Simulation summary

Ge-doped β-Ga2O3 (C2/m, 2.5% of Ga sites substituted, 9.5×10²⁰ cm⁻³), periodic neutral impurity centers of C1h symmetry, 4 O in the first coordination shell, pristine r2SCAN lattice vectors, non-SOC calculation
functional: r²SCAN
remark: not checked against measurements; another form is close in energy, and other methods may prefer it
number of delocalised electrons contributed per dopant: 1

As-substituted Si3Ge (P-4m2, 2.08% of Si atoms replaced, dopant density 7.5×10²⁰ cm⁻³), ordered alloy, periodic array of neutral dopants, site beside 2 Si and 2 Ge, at the undoped r2SCAN lattice, site symmetry mm2, no spin-orbit coupling
functional: r²SCAN
remark: not checked against measurements; another form is close in energy, and other methods may prefer it
number of delocalised electrons contributed per dopant: 1